Calculated properties

- TaW7 (space group #123): DFT (r2SCAN) D_calc 18.84 g/cm³, E_compound − E_competing phases 2 meV atom⁻¹, DOS at EF 0.31 per eV per atom
- PZT 75/25 (space group #6): DFT (r2SCAN) heat of formation -2.67 eV/atom
- BiRhSe (space group #198): hybrid DFT (HSE06) theoretical Eg (direct) 1.02 eV
- Hf2ZrN4 (space group Cmcm): perturbation theory (r2SCAN) high-frequency dielectric constant ε∞ used in the AMSET calculation 10.7
- Ti3Mo3B4 (space group Amm2): r2SCAN, with independent particles optical constant k of the film at 193 nm 2.45, film n at 193 nm 1.79, film thickness required to reach an optical density of 3 at 193 nm 43 nm
- NaLaSe2 (space group #166): DFT (r2SCAN) theoretical bandgap 2.52 eV
- Sr2GdCu2NbO8 (space group I4/mcm): r2SCAN+U heat of formation -2.67 eV/atom
- (1 0 -2) SbAs3Te6 surface (space group #11): r2SCAN+rVV10 surface formation energy 0.19 J/m²
- CaNi5Si2 (space group #71): isotropic Eliashberg theory in PBEsol isotropic Eliashberg Tc 0.0 K
- Cu2CdSiSeS3 (space group #31), temperature: 300: DFT (r2SCAN) lattice thermal conductivity along the most conductive direction at 300 K (BTE, r2SCAN) 3.83 W m⁻¹ K⁻¹, Tr(κL)/3 of the isotopically pure material at 300 K (BTE, r2SCAN functional) 3.56 W m⁻¹ K⁻¹, four-phonon (4ph) share of scattering among the phonons responsible for heat transport at 300 K from the Peierls–Boltzmann equation in r2SCAN 15.5 %, cutoff MFP giving half of the total lattice thermal conductivity at 300 K by the BTE with the r2SCAN meta-GGA 123.5 nm, r2SCAN phonon thermal conductivity in the a direction at 300 K from Boltzmann transport theory 3.81 W m⁻¹ K⁻¹, phonon thermal conductivity along b at 300 K from r²SCAN Boltzmann transport calculations 2.90 W m⁻¹ K⁻¹
- (1 3 0) Pd3Ge2 surface (space group #63): r2SCAN+rVV10 WF 4.74 eV
- YPd2Ge (space group #62): DFT (r2SCAN) net magnetization 0.00 Bohr magnetons per atom
- TbScS3 (space group #62): r2SCAN+rVV10 volume per atom 21.1 Å³/atom
- Ba2Nd3Te6 (space group #12): r2SCAN+rVV10 (remark: 4f levels left out) theoretical bandgap 0.00 eV
- Y3GeTe2 (space group #71): r2SCAN+rVV10 net magnetization 0.00 Bohr magnetons per atom
- L10 MnGa (space group P4/mmm): DFT (r2SCAN) shear modulus G 69 GPa, Young's modulus 168 GPa
- Y2SnSe (space group #141): r2SCAN+rVV10 (remark: without scattering by electrons; metallic, and in good metals electrons carry most of the heat; the lattice part leaves out scattering by electrons, so may be too high) r2SCAN phonon thermal conductivity in the a direction at 300 K from Boltzmann transport theory 15.57 W m⁻¹ K⁻¹, phonon thermal conductivity along b at 300 K from r²SCAN Boltzmann transport calculations 15.57 W m⁻¹ K⁻¹, lattice thermal conductivity κL in the c direction at 300 K from the phonon BTE with the r2SCAN functional 9.94 W m⁻¹ K⁻¹, Tr(κL)/3 of the isotopically pure material at 300 K (BTE, r2SCAN functional) 14.25 W m⁻¹ K⁻¹, lattice thermal conductivity along the most conductive direction at 300 K (BTE, r2SCAN) 15.57 W m⁻¹ K⁻¹
- anorpiment (arsenic trisulfide): Boltzmann equation in r2SCAN+rVV10 Wigner coherence term as a fraction of the total lattice thermal conductivity at 300 K (r2SCAN, Boltzmann transport) 8.57 %, ratio of κL in the most conductive direction to that in the least conductive at 300 K (Boltzmann transport, r²SCAN) 3.03, lattice thermal conductivity along the least conductive direction at 300 K (BTE, r2SCAN) 0.67 W m⁻¹ K⁻¹, r2SCAN BTE mode-averaged phonon linewidth normalized by frequency at 300 K 1.59 %, orientation-averaged phonon thermal conductivity at 300 K from r²SCAN Boltzmann transport calculations 1.45 W m⁻¹ K⁻¹; vs experiment: As2S3 (amorphous): thermal conductivity = 0.17 W/(m K) (300 K)
- Sr3Al3N5 (space group #2), temperature: 300: DFT-PBEsol PBEsol phonon thermal conductivity in the c direction at 300 K from the Boltzmann transport equation 5.22 W m⁻¹ K⁻¹
- Mg2HgZnSe4 (space group #121): strained cells' levels (r2SCAN, without spin-orbit coupling) DP constant for holes 1.1 eV
- CdAsP (space group #24): TASK theoretical Eg^dir − Eg (TASK) 0.92 eV
- (1 1 -1) GaAl3N4 surface (space group #8): DFT (r2SCAN) surface formation energy 2.28 J/m²
- Nd2Co2In (space group #127): DFT (r2SCAN) volume per atom 22.3 Å³/atom
- Lu4Zr3O12 (space group #2): DFT (r2SCAN) theoretical bandgap 4.60 eV
- LaBi4Fe5O15 (space group #1): r2SCAN+U, with HSE06's ε∞ static dielectric constant ε0 48.9
- Zr4TaC4 (space group I4/m): r2SCAN+rVV10 D_calc 7.86 g/cm³, E_compound − E_competing phases 75 meV atom⁻¹, atomization energy per atom 7.90 eV/atom, DOS at EF 0.44 per eV per atom
- TiPtSi (space group #62): Meep, on r2SCAN wire-grid extinction ratio (ER) at λ = 248 nm 36.0 dB, wire grid polarizer transmission (248 nm) 44 %
- Cd5SeS4 (space group #36): r2SCAN+rVV10 heat of formation -0.77 eV/atom
- (0001) ScVB4 surface (space group #191): DFT (r2SCAN) surface formation energy 3.51 J/m²
- Ba3Ag2Au3 (space group Cmcm): isotropic Eliashberg theory in r2SCAN isotropic Eliashberg Tc (r2SCAN) 0.0 K
- Ca2Pd2Bi (space group #71): DFT (r2SCAN) volume per atom 23.5 Å³/atom
- HfTaN (space group #129): DFT (r2SCAN) bulk modulus B 236 GPa